[r2SCAN] monoclinic hafnium oxide (space group P2_1/c), Ba_Hf-H_i, charge -3, on the O site with 3 Hf at 2.04 to 2.14 Å: q_Bader(O) for one atom 1.3 Å from the defect center = -1.28 e, q_Bader(Hf) for one atom 2.1 Å from the defect center = 2.56 e, q_Bader(Hf) for one atom 2.4 Å from the defect center = 2.61 e, q_Bader(O) for one atom 2.7 Å from the defect center = -1.28 e, q_Bader(O) for one atom 2.8 Å from the defect center = -1.30 e, avg. Bader charge (2 O sites, 2.9 Å from defect center) = -1.36 e
[r2SCAN on r2SCAN+rVV10 geometries] α-cristobalite SiO2 (101) with silanol number αOH = 4.9 nm⁻² (single silanols), O atom (in C2H6GaO3; bonded to C and O) of the adsorbed product of the step O-GaMe2* + O3 → O-GaMe(OOOMe)* (earlier: GaMe3 binds at O-H and loses Me as CH4), coverage 0.61 per nm² (remark: the product may have lower forms): atoms-in-molecules (AIM) charge on O in the ground state = -0.56 e, O Bader charge (core-hole state, incl. hole charge) = -0.31 e, Bader electrons gained by the adsorbate upon core-hole creation (overestimates the charge transfer) = 0.11
[r2SCAN] HZO (space group Pc), Sc_Hf-Ta_Hf, polar orthorhombic phase, Hf and Zr in alternate (001) planes, charge 0: q_Bader(O) for one atom 3.4 Å from the defect center = -1.32 e, q_Bader(O) for one atom 3.5 Å from the defect center = -1.32 e, q_Bader(O) for one atom 3.6 Å from the defect center = -1.27 e, q_Bader(O) for one atom 3.8 Å from the defect center = -1.32 e, q_Bader(O) for one atom 4.9 Å from the defect center = -1.32 e
[r2SCAN] alpha-alumina (space group R-3c), Ge_Al-Zn_Al, charge 0, atom: O with 2 Al at 1.84 to 1.86 Å, 1 Ge at 1.91 Å and 1 Zn at 2.26 Å, 1.9 Å from the defect: QTAIM atomic charge of O in the ground state = -1.52 e, Bader charge difference Δq of O (defective minus pristine crystal) = 0.16 e
[r2SCAN] monoclinic zirconia (space group P2_1/c), Cl_O-Hf_Zr, charge +1, on the O site with 3 Zr at 2.05 to 2.16 Å, atom: O with 1 Hf at 2.03 Å and 3 Zr at 2.16 to 2.29 Å, 2.0 Å from the defect: QTAIM atomic charge of O in the ground state = -1.33 e, Bader charge difference Δq of O (defective minus pristine crystal) = 0.03 e